DFT results

1. amorphous Ga-Zn oxide (Ga:Zn = 5:1), Ga atom (neighbours O at 1.84, 1.93, 1.93, 1.94 and 2.15 Å; nearest metal Ga at 2.87 Å; 2.54 Å from the defect) at interstitial H (charge 0; as H on metal; nearest metals Zn at 1.8 Å, Zn at 2.3 Å, Ga at 2.5 Å, Ga at 2.9 Å and Ga at 3.1 Å): r2SCAN (remark: a learned potential made the glass; this form is never the stable one in HSE06) site-projected s spin magnetisation (PAW sphere) -0.002 electrons, p-projected spin density integrated over the atomic PAW sphere -0.003 electrons, spin-up minus spin-down d occupation in the atom's PAW sphere 0.000 electrons
2. amorphous Si3N4 with 4.3 NH2 and 4.3 NH per nm², reaction [C5H7O2]* + HfCpCl3 → Cl* + [C5H7O2]Hf(C5H5)Cl2 (HfCpCl3 = trichloro(cyclopentadienyl)hafnium) at a full inhibitor layer of acetylacetone (enol) (bound by Hacac + NH2* → C5H7O2* + NH3; 3.4 per nm²), less one molecule per cell,, 1.16 nm² cell, gas at 10 Pa: transition-state theory on optB88-vdW//r2SCAN+rVV10 (remark: not checked against measurements; its edge-sharing tetrahedra may be unusually reactive; one patch of a glass that a learned potential made; the slab has a lower form; with estimated vibrations) log10(k/s⁻¹) from the adsorbed state at 250 °C -9.2